Relaxed structures from a DFT study of Pd on Si's site at the Lomer edge dislocation in Si (Fd-3m)

They can include metastable forms and reference structures, such as a clean host or a free molecule. Learned potentials proposed many of the starting structures, and made any amorphous part.

The defect in the dipole's cell (PdSi559), relaxed in r2SCAN:
560
Lattice="19.118 -19.3038 -1.9265 19.1181 19.3038 1.9234 0 0 15.3992" pbc="T T T"
Si 19.193 -17.248 -0.002
Si 21.211 -15.866 -0.002
Si 17.383 -15.842 -0.002
Si 15.887 -11.679 -0.002
Si 19.622 -11.741 -0.002
Si 23.465 -11.735 -0.002
Si 12.114 -11.562 -0.005
Si 25.447 -10.373 -0.002
Si 14.039 -10.297 -0.003
Si 17.778 -10.318 -0.001
Si 21.547 -10.348 -0.002
Si 8.273 -6.469 0.001
Si 12.112 -6.474 -0.001
Si 15.826 -6.308 -0.001
Si 19.53 -6.197 0.001
Si 23.399 -6.172 -0.001
Si 27.358 -6.046 0
Si 31.283 -6.048 0.001
Si 10.194 -5.236 0
Si 6.491 -5.018 0
Si 13.897 -5.024 -0.001
Si 17.58 -4.815 -0.002
Si 21.397 -4.813 0
Si 25.296 -4.752 0
Si 33.338 -4.74 -0.001
Si 29.326 -4.591 0.003
Si 9.007 -1.24 -0.001
Si 11.39 -1.241 -0.001
Si 5.41 -0.762 0
Si 14.988 -0.761 -0.003
Si 1.536 -0.706 -0.001
Si 18.875 -0.692 -0.013
Si 35.896 -0.664 -0.004
Si 22.748 -0.649 -0.042
Si 26.73 -0.622 0.01
Si 31.95 -0.544 -0.004
Si 24.125 2.076 1.82
Si 18.845 -18.591 1.923
Si 17.573 -14.485 1.923
Si 21.39 -14.496 1.923
Si 19.526 -13.107 1.923
Si 23.393 -13.137 1.923
Si 15.821 -12.991 1.924
Si 10.184 -9.023 1.919
Si 14.044 -9.012 1.922
Si 17.78 -8.983 1.925
Si 21.549 -8.957 1.923
Si 25.449 -8.939 1.924
Si 29.315 -8.933 1.924
Si 12.117 -7.755 1.921
Si 8.262 -7.743 1.926
Si 15.889 -7.623 1.923
Si 19.626 -7.562 1.925
Si 23.469 -7.573 1.924
Si 27.378 -7.491 1.925
Si 10.198 -3.989 1.924
Si 6.586 -3.717 1.924
Si 13.809 -3.721 1.924
Si 17.4 -3.452 1.919
Si 21.231 -3.42 1.909
Si 25.181 -3.348 1.922
Si 33.463 -3.34 1.922
Si 29.336 -3.135 1.933
Si 8.509 -2.474 1.924
Si 11.887 -2.475 1.924
Si 4.987 -2.095 1.925
Si 15.407 -2.097 1.922
Si 19.21 -2.04 1.914
Si 23.085 -2.006 1.912
Si 35.567 -2.017 1.922
Si 27.102 -1.934 1.943
Si 31.569 -1.896 1.924
Si 7.938 1.896 1.924
Si 12.454 1.895 1.923
Si 3.934 2.023 1.924
Si 16.46 2.023 1.921
Si 20.321 2.059 1.915
Si 34.513 2.1 1.921
Si 27.617 2.469 1.914
Si 30.995 2.479 1.919
Si 10.195 3.109 1.924
Si 6.042 3.343 1.924
Si 14.349 3.342 1.923
Si 18.299 3.441 1.919
Si 22.131 3.462 1.884
Si 25.696 3.717 1.91
Si 32.917 3.724 1.921
Si 29.302 3.988 1.918
Si 8.256 7.48 1.924
Si 12.131 7.48 1.924
Si 16.037 7.572 1.926
Si 19.861 7.592 1.942
Si 23.611 7.64 1.931
Si 27.357 7.728 1.91
Si 10.194 8.921 1.925
Si 14.057 8.932 1.925
Si 17.942 8.976 1.935
Si 21.717 8.996 1.927
Si 25.455 9.02 1.926
Si 29.294 8.997 1.915
Si 23.681 13 1.924
Si 16.111 13.139 1.927
Si 19.975 13.114 1.925
Si 18.111 14.501 1.925
Si 21.928 14.492 1.924
Si 19.194 -17.248 3.848
Si 21.212 -15.866 3.848
Si 17.385 -15.841 3.848
Si 19.624 -11.74 3.849
Si 23.466 -11.735 3.848
Si 12.12 -11.559 3.849
Si 25.448 -10.373 3.848
Si 14.044 -10.294 3.849
Si 21.548 -10.347 3.848
Si 8.277 -6.467 3.849
Si 12.11 -6.479 3.849
Si 15.828 -6.307 3.847
Si 19.537 -6.183 3.844
Si 23.399 -6.167 3.847
Si 27.355 -6.041 3.848
Si 10.197 -5.234 3.849
Si 6.493 -5.018 3.849
Si 13.895 -5.027 3.848
Si 17.581 -4.81 3.845
Si 21.406 -4.792 3.842
Si 25.293 -4.744 3.848
Si 33.335 -4.736 3.848
Si 9.006 -1.241 3.849
Si 11.389 -1.242 3.849
Si 5.41 -0.762 3.85
Si 14.983 -0.764 3.847
Si 1.538 -0.706 3.849
Si 18.858 -0.705 3.845
Si 22.731 -0.661 3.839
Si 35.9 -0.664 3.847
Si 26.675 -0.554 3.841
Si 31.958 -0.543 3.847
Si 7.546 0.546 3.849
Si 12.847 0.545 3.848
Si 3.602 0.67 3.849
Si 16.791 0.67 3.846
Si 20.667 0.718 3.842
Si 24.541 0.764 3.813
Si 34.092 0.768 3.847
Si 28.119 1.245 3.844
Si 30.501 1.247 3.846
Si 10.195 4.57 3.849
Si 6.168 4.74 3.849
Si 14.223 4.738 3.849
Si 18.118 4.807 3.847
Si 21.94 4.805 3.832
Si 25.599 5.015 3.842
Si 33.011 5.025 3.846
Si 29.304 5.234 3.845
Si 8.232 6.032 3.849
Si 12.159 6.032 3.849
Si 16.115 6.166 3.848
Si 19.983 6.192 3.844
Si 23.679 6.312 3.845
Si 27.381 6.465 3.844
Si 31.225 6.471 3.846
Si 23.613 11.687 3.849
Si 22.118 15.849 3.848
Si 18.29 15.873 3.848
Si 20.307 17.255 3.848
Si 15.889 -11.679 3.85
Si 17.78 -10.317 3.851
Si 31.282 -6.046 3.852
Si 29.324 -4.588 3.855
Si 21.723 10.328 3.851
Si 25.457 10.3 3.852
Si 14.06 10.365 3.851
Si 17.951 10.358 3.858
Si 16.034 11.74 3.854
Si 19.877 11.748 3.851
Si 12.135 11.812 3.852
Si 18.845 -18.591 5.773
Si 17.573 -14.486 5.774
Si 21.39 -14.497 5.773
Si 19.526 -13.108 5.773
Si 23.393 -13.138 5.772
Si 15.82 -12.992 5.774
Si 10.184 -9.022 5.779
Si 14.046 -9.01 5.775
Si 17.784 -8.975 5.773
Si 21.549 -8.954 5.772
Si 25.448 -8.937 5.772
Si 29.314 -8.933 5.772
Si 12.118 -7.753 5.777
Si 8.263 -7.743 5.773
Si 15.891 -7.619 5.775
Si 19.632 -7.55 5.773
Si 23.469 -7.57 5.772
Si 27.377 -7.49 5.772
Si 10.197 -3.989 5.774
Si 6.585 -3.717 5.774
Si 13.807 -3.722 5.773
Si 17.395 -3.455 5.772
Si 21.225 -3.425 5.772
Si 25.17 -3.344 5.772
Si 33.461 -3.339 5.773
Si 29.319 -3.117 5.772
Si 8.508 -2.474 5.774
Si 11.886 -2.476 5.774
Si 4.987 -2.095 5.774
Si 15.405 -2.098 5.772
Si 19.205 -2.047 5.773
Si 23.072 -2.012 5.773
Si 35.567 -2.017 5.772
Si 27.063 -1.897 5.772
Si 31.566 -1.893 5.773
Si 7.939 1.896 5.774
Si 12.454 1.894 5.774
Si 3.935 2.022 5.774
Si 16.458 2.021 5.773
Si 20.318 2.056 5.773
Si 24.112 2.094 5.773
Si 34.516 2.101 5.772
Si 27.62 2.474 5.772
Si 30.998 2.479 5.773
Si 10.196 3.109 5.774
Si 6.042 3.342 5.774
Si 14.349 3.341 5.774
Si 18.298 3.437 5.773
Si 22.127 3.462 5.773
Si 25.7 3.721 5.773
Si 32.919 3.724 5.772
Si 29.307 3.991 5.772
Si 8.258 7.479 5.774
Si 12.134 7.479 5.774
Si 16.042 7.567 5.774
Si 19.887 7.556 5.773
Si 23.611 7.622 5.773
Si 27.372 7.739 5.773
Si 10.196 8.92 5.774
Si 14.062 8.929 5.774
Si 17.96 8.954 5.774
Si 21.724 8.987 5.773
Si 25.454 9.01 5.773
Si 29.304 9.006 5.773
Si 23.682 13.001 5.773
Si 16.107 13.146 5.774
Si 19.975 13.117 5.773
Si 18.11 14.503 5.773
Si 21.928 14.493 5.773
Si 19.193 -17.248 7.699
Si 21.211 -15.867 7.698
Si 17.383 -15.842 7.698
Si 15.887 -11.678 7.698
Si 19.622 -11.74 7.698
Si 23.465 -11.735 7.697
Si 12.114 -11.562 7.703
Si 25.447 -10.373 7.696
Si 14.04 -10.296 7.7
Si 17.779 -10.316 7.696
Si 21.547 -10.347 7.697
Si 8.274 -6.469 7.699
Si 12.114 -6.473 7.699
Si 15.829 -6.305 7.7
Si 19.538 -6.183 7.701
Si 23.399 -6.167 7.698
Si 27.356 -6.042 7.696
Si 31.283 -6.046 7.692
Si 10.195 -5.235 7.699
Si 6.492 -5.018 7.699
Si 13.898 -5.022 7.699
Si 17.583 -4.808 7.701
Si 21.407 -4.792 7.703
Si 25.294 -4.744 7.696
Si 33.337 -4.739 7.695
Si 29.324 -4.588 7.69
Si 9.006 -1.241 7.699
Si 11.389 -1.242 7.699
Si 5.41 -0.763 7.699
Si 14.983 -0.765 7.698
Si 1.538 -0.707 7.699
Si 18.858 -0.705 7.701
Si 22.731 -0.66 7.707
Si 35.9 -0.664 7.697
Si 26.675 -0.554 7.704
Si 31.958 -0.543 7.697
Si 7.546 0.546 7.699
Si 12.847 0.545 7.699
Si 3.602 0.669 7.699
Si 16.791 0.669 7.7
Si 20.666 0.718 7.703
Si 24.541 0.763 7.733
Si 34.092 0.768 7.697
Si 28.119 1.245 7.7
Si 30.501 1.247 7.699
Si 10.196 4.569 7.699
Si 6.168 4.739 7.699
Si 14.223 4.738 7.699
Si 18.118 4.806 7.7
Si 21.94 4.805 7.714
Si 25.599 5.015 7.703
Si 33.01 5.024 7.698
Si 29.304 5.234 7.7
Si 8.232 6.032 7.699
Si 12.159 6.031 7.699
Si 16.115 6.166 7.699
Si 19.984 6.192 7.703
Si 23.679 6.312 7.701
Si 27.382 6.465 7.702
Si 31.224 6.47 7.699
Si 21.723 10.328 7.694
Si 25.458 10.3 7.694
Si 14.062 10.363 7.698
Si 17.951 10.358 7.69
Si 16.034 11.74 7.694
Si 19.877 11.748 7.696
Si 23.613 11.687 7.696
Si 12.137 11.809 7.698
Si 22.117 15.849 7.698
Si 18.29 15.873 7.698
Si 20.307 17.255 7.698
Si 18.843 -18.592 9.623
Si 17.568 -14.486 9.623
Si 21.387 -14.496 9.622
Si 19.523 -13.108 9.623
Si 23.391 -13.137 9.622
Si 15.816 -12.991 9.623
Si 10.187 -9.015 9.624
Si 14.045 -9.009 9.623
Si 17.78 -8.982 9.621
Si 21.549 -8.957 9.621
Si 25.449 -8.939 9.621
Si 29.314 -8.933 9.621
Si 8.26 -7.742 9.624
Si 12.12 -7.749 9.623
Si 15.89 -7.621 9.623
Si 19.627 -7.561 9.62
Si 23.47 -7.573 9.621
Si 27.378 -7.491 9.62
Si 10.197 -3.99 9.624
Si 6.585 -3.718 9.624
Si 13.809 -3.72 9.624
Si 17.4 -3.451 9.627
Si 21.231 -3.42 9.636
Si 25.181 -3.347 9.623
Si 33.465 -3.342 9.622
Si 29.337 -3.136 9.612
Si 8.508 -2.474 9.624
Si 11.886 -2.475 9.624
Si 4.987 -2.096 9.624
Si 15.408 -2.096 9.625
Si 19.211 -2.04 9.632
Si 23.085 -2.005 9.634
Si 35.568 -2.018 9.621
Si 27.102 -1.934 9.601
Si 31.57 -1.897 9.621
Si 7.939 1.896 9.624
Si 12.455 1.895 9.624
Si 3.935 2.022 9.624
Si 16.46 2.022 9.626
Si 20.322 2.059 9.631
Si 34.514 2.1 9.623
Si 27.617 2.469 9.63
Si 30.995 2.478 9.626
Si 10.195 3.109 9.624
Si 6.042 3.342 9.624
Si 14.35 3.342 9.625
Si 18.299 3.441 9.628
Si 25.696 3.717 9.636
Si 32.917 3.723 9.624
Si 29.302 3.988 9.627
Si 8.256 7.48 9.623
Si 12.131 7.479 9.623
Si 16.037 7.571 9.622
Si 19.861 7.592 9.604
Si 23.611 7.641 9.615
Si 27.358 7.728 9.635
Si 10.194 8.921 9.623
Si 14.058 8.93 9.623
Si 17.942 8.976 9.612
Si 21.717 8.996 9.619
Si 25.455 9.021 9.62
Si 29.294 8.997 9.63
Si 23.681 13 9.621
Si 16.111 13.14 9.621
Si 19.975 13.114 9.621
Si 18.111 14.502 9.622
Si 21.928 14.492 9.622
Si 24.126 2.076 9.724
Si 22.131 3.462 9.662
Si 19.185 -17.247 11.548
Si 21.206 -15.867 11.547
Si 17.371 -15.842 11.547
Si 15.888 -11.678 11.548
Si 19.622 -11.74 11.547
Si 23.465 -11.735 11.547
Si 12.116 -11.558 11.548
Si 25.447 -10.373 11.546
Si 14.042 -10.294 11.548
Si 17.779 -10.318 11.547
Si 21.547 -10.348 11.547
Si 8.273 -6.468 11.549
Si 12.112 -6.473 11.549
Si 15.826 -6.308 11.548
Si 19.53 -6.196 11.544
Si 23.399 -6.172 11.546
Si 27.358 -6.046 11.545
Si 31.283 -6.048 11.545
Si 10.194 -5.235 11.549
Si 6.491 -5.018 11.549
Si 13.896 -5.024 11.549
Si 17.58 -4.814 11.548
Si 21.397 -4.813 11.545
Si 25.296 -4.751 11.545
Si 33.337 -4.74 11.547
Si 29.326 -4.591 11.542
Si 9.006 -1.241 11.549
Si 11.389 -1.242 11.549
Si 5.409 -0.763 11.549
Si 14.989 -0.761 11.55
Si 1.536 -0.707 11.55
Si 35.897 -0.665 11.547
Si 26.731 -0.623 11.535
Si 31.951 -0.545 11.548
Si 7.545 0.546 11.549
Si 12.85 0.545 11.549
Si 3.601 0.669 11.549
Si 34.086 0.766 11.546
Si 10.193 4.57 11.549
Si 6.166 4.74 11.548
Si 14.218 4.741 11.549
Si 18.108 4.818 11.549
Si 21.871 4.891 11.532
Si 33.003 5.026 11.547
Si 8.229 6.032 11.548
Si 12.155 6.032 11.549
Si 16.106 6.17 11.548
Si 19.937 6.249 11.529
Si 23.661 6.334 11.539
Si 21.721 10.33 11.546
Si 25.454 10.301 11.547
Si 14.06 10.366 11.547
Si 17.951 10.357 11.545
Si 16.034 11.74 11.546
Si 19.876 11.749 11.547
Si 23.611 11.689 11.546
Si 12.135 11.813 11.546
Si 22.117 15.847 11.548
Si 18.291 15.871 11.548
Si 20.307 17.253 11.548
Si 18.875 -0.692 11.559
Si 22.748 -0.648 11.588
Si 16.799 0.673 11.552
Si 20.685 0.737 11.569
Si 24.661 0.664 11.645
Si 28.113 1.228 11.554
Si 30.493 1.246 11.551
Si 25.553 4.993 11.575
Si 29.285 5.231 11.553
Si 27.352 6.446 11.567
Si 31.211 6.465 11.551
Si 18.842 -18.591 13.473
Si 17.568 -14.486 13.472
Si 21.388 -14.496 13.472
Si 19.523 -13.108 13.472
Si 23.391 -13.137 13.472
Si 15.815 -12.992 13.472
Si 10.187 -9.015 13.474
Si 14.045 -9.009 13.473
Si 17.781 -8.982 13.473
Si 21.55 -8.957 13.472
Si 25.449 -8.939 13.472
Si 29.315 -8.933 13.472
Si 8.26 -7.742 13.474
Si 12.12 -7.749 13.474
Si 15.891 -7.622 13.473
Si 19.627 -7.561 13.472
Si 23.47 -7.573 13.472
Si 27.379 -7.491 13.472
Si 10.196 -3.99 13.474
Si 6.585 -3.717 13.474
Si 13.807 -3.721 13.473
Si 17.395 -3.457 13.472
Si 21.214 -3.452 13.472
Si 25.181 -3.36 13.472
Si 33.465 -3.344 13.472
Si 29.337 -3.143 13.472
Si 8.508 -2.474 13.473
Si 11.885 -2.476 13.474
Si 4.986 -2.096 13.474
Si 15.406 -2.099 13.473
Si 19.207 -2.053 13.473
Si 23.06 -2.056 13.473
Si 35.567 -2.02 13.472
Si 27.108 -1.948 13.472
Si 31.569 -1.901 13.472
Si 7.938 1.896 13.473
Si 12.458 1.897 13.473
Si 3.931 2.023 13.474
Si 16.474 2.033 13.473
Pd 23.909 1.985 13.471
Si 20.398 2.123 13.473
Si 34.496 2.102 13.471
Si 27.531 2.453 13.472
Si 30.962 2.492 13.472
Si 10.196 3.109 13.473
Si 6.04 3.342 13.473
Si 14.355 3.344 13.473
Si 18.321 3.449 13.473
Si 22.154 3.636 13.473
Si 25.53 3.612 13.471
Si 32.895 3.726 13.471
Si 29.238 3.976 13.472
Si 8.256 7.48 13.473
Si 12.131 7.48 13.473
Si 16.036 7.573 13.473
Si 19.863 7.589 13.473
Si 23.605 7.636 13.472
Si 27.365 7.745 13.472
Si 10.194 8.922 13.473
Si 14.056 8.933 13.473
Si 17.944 8.974 13.473
Si 21.717 8.998 13.472
Si 25.449 9.019 13.473
Si 29.301 9.008 13.472
Si 23.68 12.999 13.472
Si 16.111 13.139 13.473
Si 19.975 13.114 13.473
Si 18.111 14.501 13.473
Si 21.927 14.492 13.473
Si 24.659 0.663 15.299
Si 7.545 0.546 15.398
Si 12.85 0.546 15.398
Si 3.601 0.669 15.399
Si 16.798 0.672 15.394
Si 20.685 0.736 15.377
Si 34.086 0.766 15.396
Si 28.113 1.229 15.39
Si 30.493 1.247 15.393
Si 10.193 4.571 15.398
Si 6.166 4.74 15.398
Si 14.218 4.741 15.398
Si 18.108 4.818 15.397
Si 21.871 4.891 15.413
Si 25.552 4.992 15.369
Si 33.003 5.026 15.395
Si 29.285 5.231 15.39
Si 8.229 6.033 15.398
Si 12.155 6.033 15.398
Si 16.106 6.17 15.399
Si 19.937 6.249 15.417
Si 23.66 6.334 15.406
Si 27.351 6.446 15.378
Si 31.211 6.465 15.392
Si 21.721 10.33 15.399
Si 25.454 10.301 15.398
Si 14.06 10.366 15.399
Si 17.951 10.357 15.402
Si 16.034 11.74 15.4
Si 19.876 11.749 15.399
Si 23.611 11.689 15.398
Si 12.134 11.813 15.399
Si 22.117 15.847 15.398
Si 18.291 15.871 15.399
Si 20.307 17.253 15.398
